Simulation summary

When VPbO₂ (space group R3̄m) is calculated with GGA-PBEsol, the density of states N(E) averaged over approximately EF ± 0.2 eV is 1.007 states/eV per atom, the avg. Fermi velocity vF is 2.055 10⁵ m/s and the spin polarization P close to the Fermi level is 90.71 %.